| formula | symmetry | case | functional | remark | result | experiment |
|---|---|---|---|---|---|---|
| AlBF4 | No. 121 | in the GaBF4 lattice | HSE06 | - | average nearest-neighbour interatomic distance 1.627 Å; average Al-site bond length (8 nearest neighbors) 2.805 Å | - |
| NaO | No. 64 | - | PBEsol | - | lattice constant a 6.005 Å; cell length b 6.148 Å; unit-cell parameter c 5.594 Å; theoretical density 2.508 g cm⁻³; average nearest-neighbour interatomic distance 1.924 Å | NaO (P-62m): density 2.61 g/cm³ |
| TaTi3C4 | Pm-3m | - | r2SCAN-L | - | calculated bandgap energy 0.00 eV | - |
| Mg6Ca3SrBa2 | No. 12 | - | HISS+SOC | - | calculated bandgap energy 0.00 eV | - |
| ordered PbS0.4Te0.6 | No. 12 | - | PBEsol | doubtful: it relaxed to a cell whose proportions differ from the given one's by over 8% | volume 30.1 Å3/atom | - |
| Cu3Co | No. 12 | - | HSE06 | - | density of states N(E) averaged over approximately E_F ± 0.4 eV 0.277 states/eV per atom; DOS spin polarization near E_F -21.88 %; largest atomic spin magnetic moment 2.162 μ_B | - |
| Al5PAs2Sb2 | No. 44 | - | HSE12s | - | calculated minimum direct band gap 1.571 eV; directionally averaged hole effective mass (harmonic mean) 0.254 m_e; isotropic shear modulus μ (Hill approximation) 41.17 GPa; polycrystalline Young's modulus (Hill) 103.4 GPa; Poisson's ratio ν_H in the Hill approximation 0.256; Vickers hardness (empirical model) 6.217 GPa | - |
| Ga2Cu3Ni | No. 164 | - | HSE06 | without LO-TO splitting | highest Γ-point phonon frequency 254 cm-1 | - |
| KTaO3 | Pm-3m | +2.4% uniaxial strain along [001], other dimensions held | LDA | - | mean clamped-ion dielectric constant 5.559; orientationally averaged refractive index in the long-wavelength limit 2.358; birefringence n_∥ − n_⊥ relative to the optic axis 0.019 | unstrained KTaO3 (Pm-3m): electronic permittivity 4.592; unstrained KTaO3 (cubic perovskite, Pm-3m): refractive index 2.24 (single crystal, paraelectric phase) |
| GaAl3 | Cmmm | - | r2SCAN+SOC | doubtful | mean carrier speed at the Fermi energy 12.33 10⁵ m/s | - |
| In3Cu2 | No. 164 | - | WC | - | density of states N(E) averaged over approximately E_F ± 0.2 eV 0.388 states/eV per atom | - |
| TaAu3Te4 | No. 215 | - | PET-OMAD-S (machine-learned potential) | without LO-TO splitting | highest Γ-point phonon frequency 189 cm-1 | - |